Simulation summary

* ordered W0.5Mo0.5C in P-6m2, (10-10) surface plane: learned potential, on a structure that it relaxed and DFT didn't MLIP adsorption energy E_ads of N at the MLIP-relaxed geometry -1.28 eV
* Pr3Al4Si6 in P-3m1, (10-11) surface plane: r2SCAN specific surface energy 1.00 J m⁻²
* MgSiO3 in P-1: r2SCAN calculated density 3.07 g/cm^3, E_coh 6.01 eV/atom [experimental value: MgSiO3 (enstatite, Pbca): density 3.25 g/cm³]
* BaNd2CoS5 in I4/mcm: r2SCAN calculated density 5.10 g/cm^3, energy relative to the most stable decomposition products 7 meV atom⁻¹